At the PBEsol level, AsGaAlSb3 in Imm2 shows a formation energy of 0.10 eV/atom. At the PBEsol level, strontium ruthenium niobium oxide (Sr2RuNbO6) in C2/m shows a formation energy of -2.56 eV/atom.